DFT results

gas-phase fragmentation of MoF5(NiPr2)⁺ to neutral MoF5 and a rearranged NiPr2⁺ ion; ωB97M-V//ωB97X-D3(BJ) (remark: not checked against measurements; the ion is at best metastable); dissociation energy (T = 0 K) -2.66 eV
gas-phase dissociation BCl2(hmds)⁻ → BCl2⁻ + hmds, hmds: bis(trimethylsilyl)amido; ωB97M-V//ωB97X-D3(BJ) (remark: not checked against measurements; the ion is at best metastable; a dipole-bound anion wouldn't show in this basis); dissociation energy (T = 0 K) 4.24 eV
BCl2(NiPr2)⁻(g) → BCl2(g) + NiPr2⁻(g); ωB97M-V//ωB97X-D3(BJ) (remark: not checked against measurements; the ion is at best metastable; a dipole-bound anion wouldn't show in this basis); dissociation energy (T = 0 K) 3.92 eV
the gas-phase dissociation Ni(OH)(hfac)⁻ → Ni(OH) + hfac⁻, hfac: hexafluoroacetylacetonato; ωB97M-V//ωB97X-D3(BJ) (remark: not checked against measurements); dissociation energy (T = 0 K) 2.39 eV
Ru(C2H4)(CO)4⁻(g, loosely bound complex) → Ru(CO)4⁻(g) + C2H4(g); ωB97M-V//ωB97X-D3(BJ) (remark: not checked against measurements); dissociation energy (T = 0 K) 0.10 eV
gas-phase dissociation TeH(OtBu)⁻ → Te(OtBu) + H⁻; ωB97M-V//ωB97X-D3(BJ) (remark: not checked against measurements); dissociation energy (T = 0 K) 2.57 eV
gas-phase dissociation SeCl(OtBu)⁺ → Se(OtBu) + Cl⁺; ωB97M-V//ωB97X-D3(BJ) (remark: not checked against measurements; the ion is at best metastable); dissociation energy (T = 0 K) 7.24 eV
gas-phase dissociation BMe(NMe2)⁺ → BMe + NMe2⁺ (rearranged); ωB97M-V//ωB97X-D3(BJ) (remark: not checked against measurements); dissociation energy (T = 0 K) 4.24 eV
the gas-phase dissociation Hf(NH2)(NMe2)2⁺ → Hf(NH2)(NMe2) + NMe2⁺ (rearranged); ωB97M-V//ωB97X-D3(BJ) (remark: not checked against measurements); dissociation energy (T = 0 K) 4.03 eV
the gas-phase dissociation LaCp2Br⁺ → LaCp2 + Br⁺; ωB97M-V//ωB97X-D3(BJ) (remark: not checked against measurements); dissociation energy (T = 0 K) 8.46 eV
gas-phase dissociation Sc(tBu)Cl2⁻ → Sc(tBu)Cl + Cl⁻; ωB97M-V//ωB97X-D3(BJ) (remark: not checked against measurements); dissociation energy (T = 0 K) 3.00 eV
gas-phase dissociation SeH(NHtBu)⁻ (in loosely held pieces) → SeH + NHtBu⁻; ωB97M-V//ωB97X-D3(BJ) (remark: not checked against measurements); dissociation energy (T = 0 K) 1.86 eV